{"formula": "trigonal ZnPtIrO6", "sg": "P-31c, trigonal", "xc": "r²SCAN", "electron DOS effective mass [m_e]": 8.3, "effective density of states at the conduction band edge at 300 K [per cm³]": 6e+20, "separation between the lowest conduction band and the next one of the same spin [eV]": 0.00, "hole effective mass [m_e]": 4.4, "hole DOS mass mdh [m_e]": 7.3, "effective density of states in the valence band at 300 K [per cm³]": 5e+20}